When gaseous Y(vinyl)3 (name: trivinylyttrium) is calculated with ωB97X-D3(BJ), the Y-C distance (center to ligand) is 2.310 Å, the smallest C-Y-C angle is 118 degrees and the largest C-Y-C angle is 123 degrees.
When the reactant complex of the gas-phase protolysis YCp3 + HCOOH → Y(HCOO)Cp2 + CpH (in the singlet electronic state) is calculated with ωB97X-D3(BJ), the Y-C distance (bond that the reaction breaks) is 2.66 Å, the Y-C Mayer bond order (bond that the reaction breaks) is 1.30, the H-O distance (bond that the reaction breaks) is 0.98 Å, the H-O Mayer bond order (bond that the reaction breaks) is 0.89, the Y-O distance (bond that the reaction forms) is 2.45 Å and the Y-O Mayer bond order (bond that the reaction forms) is 0.25.